Simulation summary

Q: What does r²SCAN give for Ga₅O₁₄Y₃Zr (P321)?
A: The distance to the next valence band is 0.00 eV.

Q: What does r2SCAN+rVV10 give for CsPmS₃Sn (P2₁/m)?
A: The distance to the next valence band is 0.89 eV.

Q: What does r²SCAN give for BiLi₂Na (Fm3̄m)?
A: The distance to the next valence band is 0.00 eV.

Task: estimate the r²SCAN result for Mo₂Na₂O₁₀U (P2₁2₁2₁).
Answer: distance to the next valence band 0.00 eV

Q: What does r2SCAN+rVV10 give for Ge₂Rb₂S₅ (C2/c)?
A: The distance to the next valence band is 0.00 eV.

Task: estimate the r²SCAN result for MoO₆Sb₂ (P1̄).
Answer: distance to the next valence band 0.05 eV

Task: estimate the r2SCAN+rVV10 result for Nd2(C2O4)3·6H2O (P-1).
Answer: distance to the next valence band 0.38 eV

Q: What does r²SCAN give for SrSeO3 (Pnma)?
A: The distance to the next valence band is 0.00 eV.

Q: What does r2SCAN+rVV10 give for K2As2Se3S (P1)?
A: The distance to the next valence band is 0.17 eV.

Q: What does r²SCAN give for As₃Hf₂KO₁₂ (R3̄c)?
A: The distance to the next valence band is 0.00 eV.

Task: estimate the r2SCAN+rVV10 result for AsCa₂SbZn (P2₁/m).
Answer: distance to the next valence band 0.60 eV

Q: What does r2SCAN+rVV10 give for C9H7ClN2 (P-1)?
A: The distance to the next valence band is 0.00 eV.

Q: What does r²SCAN give for Cu₃ScTe₃ (R3̄)?
A: The distance to the next valence band is 0.00 eV.

Task: estimate the r2SCAN+rVV10 result for Ge₂HgS₂ (R3̄m).
Answer: distance to the next valence band 2.46 eV

Task: estimate the r2SCAN+rVV10 result for CsPb3Br7 (C2/m).
Answer: distance to the next valence band 0.01 eV

Q: What does r2SCAN+rVV10 give for Cs₂Ni₂PtSe₄ (Fmmm)?
A: The distance to the next valence band is 0.15 eV.

Q: What does r2SCAN+rVV10 give for Cl₇CsTl₂Zn₂ (R32)?
A: The distance to the next valence band is 0.00 eV.

Task: estimate the r2SCAN+rVV10 result for RbKZn2As2 (P-3m1).
Answer: distance to the next valence band 0.00 eV

Task: estimate the r²SCAN result for Li₂MoN₄Si (I4̄).
Answer: distance to the next valence band 0.26 eV

Task: estimate the r2SCAN+rVV10 result for C12H14N4O3 (P-1).
Answer: distance to the next valence band 0.04 eV

Q: What does r2SCAN+rVV10 give for K₂LaS₄Y (P2/m)?
A: The distance to the next valence band is 0.00 eV.

Q: What does r²SCAN give for Ag₃Cl₂F₆Nb (C2/m)?
A: The distance to the next valence band is 0.03 eV.

Task: estimate the r²SCAN result for Ba₃CdGe₂O₈ (P3̄m1).
Answer: distance to the next valence band 0.00 eV

Task: estimate the r2SCAN+rVV10 result for C₁₇H₁₆N₂O (P1).
Answer: distance to the next valence band 0.25 eV

Task: estimate the r2SCAN+rVV10 result for Cs6AtBr5 (C2/m).
Answer: distance to the next valence band 0.00 eV

Q: What does r²SCAN give for F₆Li₂SrZn (R3)?
A: The distance to the next valence band is 0.00 eV.

Q: What does r2SCAN+rVV10 give for LaYO2I2 (P4mm)?
A: The distance to the next valence band is 0.00 eV.

Task: estimate the r²SCAN result for K2Na4Ge2O7 (P21).
Answer: distance to the next valence band 0.00 eV

Task: estimate the r²SCAN result for AgAlS₄Zn₂ (I4̄2m).
Answer: distance to the next valence band 0.06 eV

Q: What does r2SCAN+rVV10 give for C₉H₉FN₂O (P1̄)?
A: The distance to the next valence band is 0.08 eV.

Task: estimate the r²SCAN result for Bi₂BrNdO₄ (P4/mmm).
Answer: distance to the next valence band 0.59 eV

Task: estimate the r2SCAN+rVV10 result for C38H36 (P-1).
Answer: distance to the next valence band 1.08 eV